- wurtzite-derived β-copper gallium oxide, -2.4% biaxial strain in the (010) plane: HSE E_strained − E_unstrained 5.388 meV/atom, mean biaxial stress (tension positive) -3.238 GPa
- Cu2Fe (space group No. 69), +1.5% biaxial strain in the (001) plane, other dimensions held: GGA-PBEsol (remark: not the ground state; doubtful) E_strained − E_unstrained 4.813 meV/atom